Computed values

Fe3Ga2 [R-3m] by MACE-MPA-0 (machine-learned potential) => elastic modulus C44 41.34 GPa, ν (Hill average) 0.312, polycrystalline longitudinal sound velocity 4.973 km/s, polycrystalline transverse sound velocity 2.597 km/s, Θ_D (elastic) 357.9 K
L12 GeNi3 by GGA-PBEsol => D(E) averaged from about 0.2 eV below to about 0.2 eV above E_F 0.591 states/eV per atom, average Fermi velocity 1.442 10⁵ m/s
BaSrPt2In4 [P-1] by r2SCAN meta-GGA (remark: doubtful: it includes the strain energy of another functional's geometry) => heat of formation -0.8 eV atom⁻¹
RbNa5As2 [Immm], neutral As vacancy, 32-atom cell by GGA-PBEsol (remark: doubtful: the moment doesn't fit the electron count, so bands are partly filled on this k-mesh) => total spin moment per cell 0.586 μ_B, maximum local spin moment 0.014 μ_B
B3 beryllium sulfide, antimony-on-sulfur substitution, 1 in every 27 substituted by r²SCAN+rVV10 => energy of substitution 5.2 eV
intermetallic IrCoZn [I4mm], iron-on-cobalt substitution, 1 in every 9 substituted by r2SCAN meta-GGA => D(E) averaged from about 0.4 eV below to about 0.4 eV above E_F 0.690 states/eV per atom, spin polarization P close to the Fermi level -14.06 %, total spin moment per cell 21.18 μ_B, maximum local spin moment 2.820 μ_B
Rb2LiAlF6 [P-3m1], Si substituting for Al, 1 in 6 by r²SCAN+D3(BJ) => calculated largest gap near E_F 7.824 eV, calculated energy gap between occupied and unoccupied states 0.000 eV
iridium manganese telluride (Ir2MnTe6), (010) film, approximately 8 Å thick, indexed in the ordered unit cell, with Nb on the outermost Ir sites by r2SCAN meta-GGA => D(E) averaged from about 0.2 eV below to about 0.2 eV above E_F 0.439 states/eV per atom, spin polarization P close to the Fermi level 43.00 %, maximum local spin moment 4.159 μ_B
intermetallic Ba2Au4Ga3Sn [C222], indium-on-gold substitution (site 2 of 3), 1 in every 12 substituted by OFR2 => D(E) averaged from about 0.4 eV below to about 0.4 eV above E_F 0.484 states/eV per atom
calcium lanthanum palladium phosphide (CaLaPd5P2) [P4/mmm], strontium-on-lanthanum substitution, 1 in every 4 substituted by r²SCAN-L => D(E) averaged from about 0.4 eV below to about 0.4 eV above E_F 0.283 states/eV per atom
BrH3O, neutral bromine vacancy defect in a sheet, 35-atom simulation cell by DFT-LDA (remark: doubtful) => E_vac − E_VBM 4.3 eV
Sr2Ir4SnSb3 [C222] by HISS => D(E) averaged from about 0.4 eV below to about 0.4 eV above E_F 0.327 states/eV per atom
akimotoite (magnesium metasilicate), silver-on-silicon substitution, 1 in every 8 substituted by MN15-L => total spin moment per cell 1 μ_B, maximum local spin moment 0.329 μ_B
intermetallic Pt2Ni3CuAl6 [Amm2] by r2SCAN meta-GGA => D(E) averaged from about 0.4 eV below to about 0.4 eV above E_F 0.305 states/eV per atom
NiPdAl2 [P21] by r2SCAN meta-GGA => average volume per atom 13 Å³ per atom
GeS2Se2Sn [P1] by BEEF-vdW => electron band mass 0.39 m0
CGa2NV6 [C2/m] by DFT-LDA (remark: doubtful: it includes the strain energy of another functional's geometry) => ΔH_mix relative to V3GaC (Cmcm) and V3GaN (Cmcm) -1.563 meV atom⁻¹
Ba2GaSe [Cmcm], (001) surface, 6.8 Å film by GGA-PBEsol => calculated energy band gap 0.0 eV
intermetallic BaSrMgPd [R3m] by r²SCAN+SOC => heat of formation -0.3 eV atom⁻¹
As3Rh6SbSr [P-6m2] by r2SCAN meta-GGA => cell parameter a 7.360 angstrom, unit-cell parameter c 3.881 angstrom
intermetallic TiV5Sn2 [P-4m2], germanium-on-tin substitution, 1 in every 8 substituted by optB88-vdW (remark: doubtful: it includes the strain energy of another functional's geometry) => energy of substitution -1.2 eV
YPSe4 [P-1] by HISS (remark: doubtful) => hole conductivity effective mass (directional harmonic mean) 1.056 m0
CuBiS2 [R-3m], (11-20) surface, 4.2 Å film by GGA-PBEsol => surface energy γ 0.2 J/m²
Ni3AgIn2 [P-6m2], neutral Ag-on-Ni antisite, 36-atom cell by OFR2 => D(E) averaged from about 0.4 eV below to about 0.4 eV above E_F 0.679 states/eV per atom